1. PbAs$_{2}$O$_{6}$ in P$\bar{3}$1m: HSE06 with spin-orbit coupling where it matters, over all directions electron effective mass m* 0.38 m_0
2. rynersonite (Ta$_{2}$CaO$_{6}$): TASK calculated energy difference ΔE$_{g}$ between the smallest direct and fundamental band gaps in TASK 0.00 eV
3. Cu3Ga5Sb2S6 in I-43m: r2SCAN meta-GGA calculated E$_{g}$ 0.96 eV
4. molybdenum ruthenium osmium silicide Mo$_{4}$RuOsSi$_{2}$ in P4mm: GGA-PBEsol net magnetization 0.00 μ_B/atom
5. lithium magnesium tin selenide Li$_{2}$MgSnSe$_{4}$ in P2/m: r²SCAN+rVV10 formation energy from the elements -1.06 eV/atom
6. strontium scandium aluminum nitride Sr$_{3}$ScAlN$_{4}$ in Pnna: r2SCAN meta-GGA net magnetization 0.00 μ_B/atom
7. MgAgAs-type SnAuSc: r2SCAN meta-GGA D$_{calc}$ 8.87 g/cm^3, energy relative to competing phases -167 meV/atom, atomization energy per atom 4.42 eV/atom
8. BN in R3m: r²SCAN+rVV10 formation energy from the elements -1.38 eV/atom [measured: BN (hexagonal, P63/mmc): formation enthalpy -60.2 kcal/mol (298 K, fluorine combustion calorimetry)]
9. Hg$_{3}$TeSe$_{2}$ in Cc: r²SCAN+rVV10 degree of elongation of the equilibrium particle shape 1.04, equilibrium crystal shape (ECS) flatness 1.01, Wulff area ratio A$_{hkl}$/A$_{total}$ for the dominant form 29 %, area-averaged γ of the equilibrium crystal shape (ECS) 0.29 J/m2, energy of formation for a particle 5 nanometres in size -0.129 eV/atom, particle sphericity from the Wulff construction 0.91
10. yttrium bismuth iridium oxide Y$_{5}$Bi$_{18}$IrO$_{36}$ in P$\bar{3}$: r2SCAN meta-GGA modulus of rigidity 27 GPa, E-modulus 70 GPa
11. potassium platinum phosphide K$_{2}$Pt$_{8}$P in Amm2, (010)-oriented surface, another termination: r2SCAN meta-GGA E$_{surf}$ 1.23 J/m2
12. (11$\bar{2}$3)-oriented intermetallic Y$_{2}$WIr$_{3}$ surface in R$\bar{3}$m: r2SCAN meta-GGA WF 3.88 eV
13. lanthanum oxide La$_{2}$O$_{3}$ in C2/m: r2SCAN meta-GGA bulk modulus B$_{0}$ 78 GPa [measured: La2O3 (A-type hexagonal, P-3m1): bulk modulus 113 GPa]
14. Zr$_{3}$KC$_{2}$S$_{2}$ in R$\bar{3}$m: r2SCAN meta-GGA D$_{calc}$ 4.87 g/cm^3, energy relative to competing phases 26 meV/atom, atomization energy per atom 6.28 eV/atom, total DOS at the Fermi energy 0.13 per eV per atom
15. (0001)-oriented Sn$_{2}$Pd$_{2}$Ir$_{2}$Hf$_{4}$SbAs surface in R3m: r2SCAN meta-GGA (remark: may be polar) E$_{surf}$ 1.70 J/m2
16. TlCdB5O10 in P21/c: r2SCAN meta-GGA D$_{calc}$ 5.45 g/cm^3, energy relative to competing phases 25 meV/atom, atomization energy per atom 5.86 eV/atom